DFT results

When the neutral vacancy in bcc Fe [Im-3m] (32-atom supercell) is calculated with PBEsol, the average displacement of first-nearest-neighbor atoms away from the defect site is -0.061 angstrom and the maximum host-atom displacement is 0.061 angstrom.